First-principles data

1. YHfPt4Si2 (space group P-6m2): GGA-PBEsol DOS within ~0.2 eV of EF 0.179 states/eV per atom, Hill shear modulus 75.79 GPa, Hill Young's modulus EH 199.8 GPa, elastic stiffness coefficient c11 300.6 GPa, elastic stiffness coefficient c12 183.6 GPa, elastic stiffness coefficient c13 105.1 GPa
2. ScV5 (space group Cmmm): HSE DOS within ~0.2 eV of EF 0.961 states/eV per atom
3. Zr2Nb2CN3 (space group P4mm): r²SCAN DOS within ~0.2 eV of EF 0.337 states/eV per atom
4. SrCo2Pb2 (space group I4/mmm): DFT-LDA DOS within ~0.2 eV of EF 0.712 states/eV per atom
5. Co2Al2Si (space group P-3m1): DFT-LDA DOS within ~0.2 eV of EF 0.592 states/eV per atom
6. Ca3MgO (space group Pm-3m), in the unit cell of Ba3MgO: BLYP DOS within ~0.2 eV of EF 0.616 states/eV per atom
7. NbMoRu (space group P4/nmm): GGA-PBEsol DOS within ~0.2 eV of EF 0.764 states/eV per atom, Hill shear modulus 90.72 GPa, Hill Young's modulus EH 242.4 GPa, elastic stiffness coefficient c11 399.8 GPa, elastic stiffness coefficient c12 185.0 GPa, elastic stiffness coefficient c13 173.3 GPa
8. Co2PdPt5 (space group I4/mmm), [001] axis strained uniaxially by +1.2%: LDA (VWN) DOS within ~0.2 eV of EF 1.493 states/eV per atom, spin polarization around the Fermi energy -47.15 %, maximum atom-resolved spin moment 1.940 μB
9. Ti4GeC2S (space group P-6m2), on the lattice of Hf4GeC2S: rev-vdW-DF2 DOS within ~0.2 eV of EF 0.520 states/eV per atom
10. ScAlIn (space group F-43m): HSE DOS within ~0.2 eV of EF 0.558 states/eV per atom, mean Fermi velocity ⟨vF⟩ 5.326 10⁵ m/s, Hill shear modulus 37.81 GPa, Hill Young's modulus EH 94.94 GPa, elastic stiffness coefficient c11 111.4 GPa, elastic stiffness coefficient c12 41.39 GPa
11. Heusler Co2MnGa, [111] axis strained uniaxially by +3%: MS-PBEl DOS within ~0.2 eV of EF 0.603 states/eV per atom, mean Fermi velocity ⟨vF⟩ 2.258 10⁵ m/s, spin polarization around the Fermi energy 50.86 %, maximum atom-resolved spin moment 2.840 μB, energy relative to the unstrained structure 10.42 meV per atom, uniaxial stress (tension positive) 9.687 GPa; vs experiment: unstrained Co2MnGa (L21, Fm-3m): ordered moment = 3 μB (for Mn)
12. Mo2NiAl3 (space group R-3m): DFT-LDA DOS within ~0.2 eV of EF 0.488 states/eV per atom
13. AgCoB (space group P4/nmm): r²SCAN DOS within ~0.2 eV of EF 0.357 states/eV per atom, free-carrier plasma energy averaged over all directions 4.461 eV, ab-plane unscreened plasma frequency 4.683 eV, ωp ∥ c 3.980 eV, directionally averaged resistivity–mean free path product 13.57 10⁻¹⁶ Ω m², in-plane ρλ product 12.66 10⁻¹⁶ Ω m²
14. Ca2Pt2Cd (space group Immm): WC DOS within ~0.2 eV of EF 0.409 states/eV per atom
15. MgFeGa (space group I4mm): rMGGAC (remark: not the ground state) DOS within ~0.2 eV of EF 0.584 states/eV per atom, mean Fermi velocity ⟨vF⟩ 3.914 10⁵ m/s, spin polarization around the Fermi energy -45.54 %, maximum atom-resolved spin moment 2.414 μB
16. SrCu2Al3 (space group P6/mmm), in the unit cell of SrAg2Al3: DFT-LDA DOS within ~0.2 eV of EF 0.331 states/eV per atom
17. Mg3Rh2CuIn3 (space group P-62m): HSE DOS within ~0.2 eV of EF 0.331 states/eV per atom
18. LuHBr (space group R-3m): r2SCAN+D3(BJ) DOS within ~0.2 eV of EF 0.120 states/eV per atom
19. Hg5S2SeTe2 (space group C2/m): r2SCAN-L DOS within ~0.2 eV of EF 0.402 states/eV per atom
20. SnGe8C (space group R3m): DFT-LDA DOS within ~0.2 eV of EF 0.106 states/eV per atom
21. Mg2LaAs2 (space group P-3m1): r²SCAN DOS within ~0.2 eV of EF 0.359 states/eV per atom, Hill shear modulus 41.77 GPa, Hill Young's modulus EH 103.7 GPa, elastic stiffness coefficient c11 116.4 GPa, elastic stiffness coefficient c12 41.19 GPa, elastic stiffness coefficient c13 43.13 GPa
22. tricobalt nitride (space group P6322), [0001] axis strained uniaxially by -0.75%: r²SCAN DOS within ~0.2 eV of EF 0.925 states/eV per atom, spin polarization around the Fermi energy -67.60 %, maximum atom-resolved spin moment 1.311 μB, energy relative to the unstrained structure 0.314 meV per atom, uniaxial stress (tension positive) -1.458 GPa
23. molybdenum sesquioxide (space group R-3c), [11-20] axis strained uniaxially by +1%: HSE12s DOS within ~0.2 eV of EF 0.113 states/eV per atom
24. PtPd3 (space group Pmm2): r2SCAN+SOC DOS within ~0.2 eV of EF 1.862 states/eV per atom, mean Fermi velocity ⟨vF⟩ 2.202 10⁵ m/s